Calculated properties

| Crystal | Symmetry | System | Functional | Remark | Result |
|---|---|---|---|---|---|
| 3C-SiC | F4̄3m | boron–nitrogen defect pair (B_C–N_C), 3C polytype, charge +1, spin 1/2, about Cs symmetry, nucleus: Si with 3 C at 1.89 Å and 1 B at 1.94 Å, 1.94 Å from the atom with the most spin | DD-PBE0 on HSE06 geometries | the isotropic part lacks core polarization | isotropic ²⁹Si hyperfine coupling a 18.3 MHz; axial ²⁹Si hyperfine coupling b (A∥ = a + 2b) 0.46 MHz |
| a-In–Ga–Zn–O with cation ratio In:Ga:Zn = 1:2:1 | - | O vacancy with one H 3.4 Å away (charge 0; as H on metal; the missing O was bonded to 1 In, 2 Ga and 1 Zn; the metals nearest to the vacant site are In at 1.8 Å, Zn at 2.0 Å, Ga at 2.5 Å, Ga at 3.2 Å and Ga at 3.3 Å) | LAK on r2SCAN geometries | not checked against measurements; a learned potential made the glass; this form is never the stable one in HSE06 | standard deviation of the whole ESR pattern from In, Ga and H hyperfine splittings 533.9 mT; standard deviation of the whole ESR pattern from In, Ga and H hyperfine splittings (without the nucleus that adds most) 4.9 mT; participation ratio of the spin (as a share of a cell of about 170 atoms) 0.030 |
| a-In–Ga–Zn–O with cation ratio In:Ga:Zn = 3:2:1 | - | Ga atom (bonded to 4 O; to 5 O without the defect; 3.04 Å from the defect) at interstitial H (charge +1; as a hydroxyl; nearest metals Ga at 2.3 Å, Zn at 2.5 Å, Ga at 2.7 Å, In at 2.7 Å and Ga at 3.0 Å) | DFT-r2SCAN | such values missed their lab check; a learned potential made the glass; the sign means little, as η is near 1 | quadrupole coupling C_Q of ⁷¹Ga -16.1 MHz; field-gradient asymmetry η 1 |
| hydrogen transfer to the surface (AlH(CH₃)₂* → Al(CH₃)₂* + H*) on θ-CuAl₂(001) with Al termination and an initial I adatom density of 6.8 nm⁻² | - | 1.46 nm² cell | rev-vdW-DF2 | this method missed its lab check on clean surfaces' barriers; the surface itself rearranges; the layer rearranges into a higher form than its reference, and a lower one may exist; any barrier to entering the layer is left out | energy of the transition state relative to the gas-phase reactant -0.38 eV |